| crystal | symmetry | method | result |
|---|---|---|---|
| Pt$_3$Ni | Pnma | r2SCAN with spin–orbit coupling | magnetic anisotropy constant K 4.30 MJ/m³; MAE 1.6 meV per magnetic atom; μ₀H_K 28 T; hardness parameter κ 5.94; theoretical maximum energy product 31 kJ/m³ |
| Sn$_3$FeZr$_5$ | P6$_3$/mcm | r2SCAN with spin–orbit coupling | magnetic anisotropy constant K -0.098 MJ/m³; MAE -0.12 meV per magnetic atom |